Computed values

Crystal  Symmetry  System  Theory  Remark  Result
migration of the H atom from a deeper site toward the Si-terminated (111) surface of NiSi$_2$  -  2.0 at./nm² of H, subsurface-to-surface migration between the most stable sites, starting depth up to 2.58 Å  BEEF-vdW on rescaled rev-vdW-DF2 geometries  not checked against measurements  zero-point-exclusive overall barrier height 0.32 eV
initially unpassivated AlN(10$\bar{1}$0) with hydrogen adsorbed to an areal density of 19.4 atoms/nm²  -  simulation cell with a 0.93 nm² cross-section parallel to the surface  r2SCAN+rVV10  a rebuilt layer, which a real surface needn't reach  mean q$_{Bader}$(Al) before modification, lifted surface Al bonded to 3 added H atoms 2.43 e; ⟨q$_{Bader}$⟩ after modification, lifted surface Al bonded to 3 added H 2.37 e; average pre-modification Al–N bond distance over the unbroken backbonds of lifted surface Al coordinated to 3 added H 1.760 Å; average post-modification Al–N bond distance over the unbroken backbonds of lifted surface Al coordinated to 3 added H 1.874 Å
Al(CH3CH(CH2)CH3)2(CH3) adsorbed on Al-terminated γ-TiAl(110)  -  -  r2SCAN+rVV10//rev-vdW-DF2  the same calculation in rev-vdW-DF2 missed its lab check on binding energies; the slab's lower magnetic state isn't used  harmonic free energy of adsorption at 10 Pa and 200 °C 0.17 eV; harmonic free energy of adsorption at 10 Pa and 300 °C 0.49 eV; harmonic free energy of adsorption at 10 Pa and 400 °C 0.81 eV
In-Zn-O in the amorphous phase (In:Zn at. ratio 1:3)  -  In atom (bonded to 5 O; 3.14 Å from the defect) at an O vacancy holding one H (charge +1; as H on metal; the missing O was bonded to 1 In and 3 Zn; nearest metals In at 1.9 Å, Zn at 2.0 Å, Zn at 2.0 Å, Zn at 2.3 Å and Zn at 3.4 Å)  HSE06 on r2SCAN geometries  such values missed their lab check, which had only other elements; a learned potential made the glass; includes a lasting rearrangement of the glass  C_Q(¹¹⁵In) 313 MHz
elementary step cyclo[C(CH(CH$_3$)$_2$)CHCHC(CH$_2$)CHCH]* -> cyclo[C(C(CH$_3$)$_2$)CHCHC(CH$_2$)CHCH]* + H* on the Ru(0001) surface  -  -  optB88-vdW//rev-vdW-DF2  the same calculation in rev-vdW-DF2 missed its lab check  intrinsic activation energy of the surface step, from the adsorbed reactant 0.55 eV
the gas-phase ion-pair formation e⁻ + V(OH)3 → V(OH)2⁺ + OH⁻ + e⁻  -  -  B2GP-PLYP-D3(BJ)//ωB97X-D3(BJ)  not checked against measurements  thermochemical threshold E$_{th}$(0 K) 9.70 eV
pristine (100) surface of TiN  -  reaction [C4H9O3P]H* + HfCl4 → [C4H9O3P]HfCl3* + HCl at a full inhibitor layer of butylphosphonic acid (bound by BuPO3H2 → PC4H10O3* + ½ H2; 5.6 per nm²), 1.78 nm² supercell, gas pressure 10 Pa  transition-state theory on rev-vdW-DF2//r2SCAN+rVV10  not checked against measurements; from a constrained structure, not a true saddle; its electronic state is in doubt; with estimated vibrations  Arrhenius activation energy for reaction from the adsorbed state (250 °C) 5.10 eV; log k (base 10, k in s⁻¹) for the surface reaction from the adsorbed state at 250 °C -37.5
gas-phase dissociative ionization e⁻ + ZnMe(OCH2CF3) → ZnMe + OCH2CF3⁺ (rearranged) + 2 e⁻  -  -  B2GP-PLYP-D3(BJ)//ωB97X-D3(BJ)  not checked against measurements  thermochemical threshold E$_{th}$(0 K) 11.83 eV
the Σ75 (7-51)[11-2] symmetric tilt grain boundary in rock-salt MgO  -  -  DFT (r2SCAN)  -  maximum interstitial hole radius (hole center to nearest nucleus) 2.19 Å
diamond cubic Si  -  complex of a C interstitial and Al at a substitutional site, charge 0, C2v symmetry, local vibrational mode: the highest of 3  HSE06 at r2SCAN's lattice  -  harmonic frequency calculated in the 64-atom host supercell with one k-point 970 1/cm
bare Mo(110) slab  -  trimethylamine adsorbed, 1.12 nm² supercell, gas pressure 10 Pa  transition-state theory on optB88-vdW//r2SCAN+rVV10  not checked against measurements  log10 of the equilibrium fractional coverage by the intact molecule at 250 °C, ignoring reactions -1.4
the reaction OH* → H* + O* on Si-terminated tetragonal MoSi2(112)  -  -  harmonic transition-state theory on r2SCAN+rVV10//rev-vdW-DF2  the same calculation in rev-vdW-DF2 missed its lab check on barriers; the surface itself rearranges  log10 of the forward rate constant in s⁻¹ at 200 °C -3.5; log10 of the forward rate constant in s⁻¹ at 300 °C -0.7; log10 of the forward rate constant in s⁻¹ at 400 °C 1.2; log10 of the backward rate constant in site⁻¹ s⁻¹ at 300 °C and unit coverages -1.1
isolated system of one neutral potassium atom and one neutral xenon atom  -  lowest-lying state found, unrestricted orbitals  scalar-relativistic r2SCAN  -  ⟨S^2⟩ at 3.25 Å separation 0.75; ⟨S^2⟩ at 3.5 Å separation 0.75; ⟨S^2⟩ at 3.75 Å separation 0.75
monoclinic HfO$_2$  -  complex of an O vacancy defect and substitutional N on the O site, net charge 0, electron spin 1/2, host O sites with 4 bonds to Hf averaging 2.20 Å and 3 averaging 2.08 Å, symmetry close to C1  PBEsol on HSE06 geometries  -  sum of Hf atomic spin populations 0.65 electrons; sum of N atomic spin populations 0.06 electrons; sum of O atomic spin populations 0.29 electrons
clean m-ZrO$_2$($\bar{1}$11)  -  surface O atom (bonded to 3 Zr, and to Zr of the adsorbate; 0.5 Å below the adsorbate-free surface's top heavy atom; one of 2 alike) beside reacted Zr(NMe2)4 (split into C6H18N3Zr (on O and Zr) and C2H6N (on Zr)), at a coverage of 0.75/nm²  PBEsol ΔSCF on r2SCAN+rVV10 geometries  its lab check passed, but had no case like this; other products may be lower  O 1s BE (vs. E$_{vac}$ of the adsorbate-free surface, one-point calibration to experiment) 535.26 eV; binding energy offset of the oxygen 1s photoemission peak from the substrate's own peak -0.08 eV
dissociative ionization of gaseous CFCl$_3$ into CCl$_3$ + F⁺ + 2 e⁻ by electron impact  -  -  PBE0-D3(BJ)//ωB97X-D3(BJ)  -  thermochemical threshold E$_{th}$(0 K) 21.75 eV
amorphous InGaZnO$_4$  -  O atom (bonded to 2 In and 1 Ga; 3.98 Å from the defect) at interstitial H (charge +1; as a hydroxyl; nearest metals Ga at 2.3 Å, In at 2.7 Å, In at 2.8 Å, Ga at 2.8 Å and In at 3.0 Å)  HSE06 on r2SCAN geometries  such values missed their lab check; a learned potential made the glass; the sign means little, as η is near 1  ¹⁷O quadrupole coupling constant (C_Q) 3.84 MHz
zircon-type HfO$_4$Si  -  substitutional In on the Hf site, each chemical potential set to the energy per atom of the pure element  r2SCAN with HSE06 band edges  not checked against measurements  defect formation energy with E$_F$ halfway between the VBM and CBM 6.16 eV; equilibrium charge state for a mid-gap Fermi level -1 e
HF on Co/Si-terminated CoSi(100)  -  -  optB88-vdW//rev-vdW-DF2  the same calculation in rev-vdW-DF2 missed its lab check  adsorbate binding energy (negative = attractive) -0.28 eV
Ce-alloyed polar Pca2₁ ZrO$_2$ with Ce on 6.25% of cation sites  -  on a (111) polar-phase template at 0% epitaxial strain, in its own energetically favored orientation, one Zr$_{30}$Ce$_2$O$_{64}$ quasirandom configuration  r2SCAN+rVV10  not checked against measurements  film energy relative to the polar orthorhombic phase (Pca2_1) film 0.0 meV per formula unit
wurtzite GaN  -  complex of a H interstitial and substitutional Zn on the Ga site, charge 0, C3v symmetry, atom: the defect's H, with 1 N and 1 Zn as neighbours  DFT (r2SCAN)  -  maximum eigenvalue of the atom's 3×3 on-site Hessian block (all other atoms frozen) 43.1 eV/Å²; middle eigenvalue of the on-site force-constant matrix with all other atoms held fixed 1.57 eV/Å²; on-site force constant along the softest direction (all other atoms fixed) 1.56 eV/Å²; decrease in harmonic zero-point energy on replacing hydrogen with deuterium 83 meV
bond-breaking step that turns adsorbed Al(CH$_3$)F into adsorbed Al(CH$_3$) plus fluorine adatom on Al/Co-terminated CoAl(110)  -  -  harmonic transition-state theory on RPBE//rev-vdW-DF2  -  log10 of the forward rate constant in s⁻¹ at 200 °C 6.3; log10 of the forward rate constant in s⁻¹ at 300 °C 7.5; log10 of the forward rate constant in s⁻¹ at 400 °C 8.3; log10 of the backward rate constant in site⁻¹ s⁻¹ at 300 °C and unit coverages 12.2
NiCl on Al/Ni-terminated NiAl(110)  -  -  rev-vdW-DF2  -  total net Bader charge summed over the adsorbate atoms -1.09 e; work function change upon adsorption at one adsorbate per 0.94 nm² 0.20 eV; upper end of the adsorbate's harmonic vibrational spectrum 307 1/cm
monoclinic Al$_7$BN$_8$  #8  substitutional In on the Al site, alloy with ordered site occupancy, 4b crystallographic site with 4 adjacent nitrogen atoms, 1.90 Å away on average  hybrid DFT (HSE06)  a charge may not be stable; the host's gap may be too narrow  (+3/+2) defect level above the top of the valence band 0.15 eV; (+3/+2) defect level below the bottom of the conduction band 4.91 eV